Simulation summary

compound & symmetry & functional & result \\
\hline
Ni8AlSi2 & Immm & r2SCAN meta-GGA & ε′(633 nm) -12; imaginary part of the dielectric constant at a wavelength of 633 nm 19 \\
BaRhZn3 & Imma & r2SCAN meta-GGA & electronic density of states at the Fermi level N(E$_F$) 0.41 per eV per atom \\
intermetallic TiMnNiGa & F$\bar{4}$3m & r2SCAN meta-GGA & 450 nm reflectance 53 %; 550 nm reflectance 52 %; 633 nm reflectance 56 %; 650 nm reflectance 56 % \\
ScMg2Sn & P4/mmm & r2SCAN meta-GGA & average net Bader charge per Sc atom 1.21 e; average net Bader charge per Mg atom 0.81 e; average net Bader charge per Sn atom -2.84 e \\
SnSi$_7$N$_{10}$ & Pc & r2SCAN meta-GGA & 5s orbital population per Sn atom (occupied states) 1.8; centre of gravity of the occupied Sn 5s states with respect to the top of the valence band -4.45 eV; 5p orbital population per Sn atom (occupied states) 1.1; centre of gravity of the occupied Sn 5p states with respect to the top of the valence band -2.44 eV; 3p orbital population per Si atom (occupied states) 1.1; centre of gravity of the occupied Si 3p states with respect to the top of the valence band -5.40 eV \\
Ba2NiBiN & P4/mmm & r²SCAN+rVV10 & 400–700 nm absorption cross section per volume of a sphere in water in the small-particle limit 19 μm²/μm³; 700–1350 nm absorption cross section per volume of a sphere in water in the small-particle limit 4.0 μm²/μm³ \\
intermetallic Y$_4$CoAu$_3$ & P4/mmm & r2SCAN meta-GGA & orbital-resolved DOS at E$_F$ for Y 4d (eV⁻¹ per Y atom) 0.61; orbital-resolved DOS at E$_F$ for Co 3d (eV⁻¹ per Co atom) 0.29; orbital-resolved DOS at E$_F$ for Au 5d (eV⁻¹ per Au atom) 0.078 \\
MgHg$_4$Se$_5$ (magnesium mercury selenide) & I$\bar{4}$m2 & r²SCAN+rVV10 & 5d orbital population per Hg atom (occupied states) 10; occupied Hg 5d band center relative to the Fermi level -6.54 eV; 4p orbital population per Se atom (occupied states) 5.0; occupied Se 4p band center relative to the Fermi level -2.40 eV \\